DFT results

compound & case & method & remark & areal density of electrode–oxide Ru-Hf bonds [per nm²] & mean electrode-to-oxide Ru-Hf bond length [Å] & areal density of electrode–oxide Ru-O bonds [per nm²] & mean electrode-to-oxide Ru-O bond length [Å] \\
\hline
amorphous HfO$_{2}$ film with Ru(0001) top and bottom electrodes & interface no. 1 & DFT-r2SCAN & one small model of the interface & 6.3 & 3.14 & 9.5 & 2.25 \\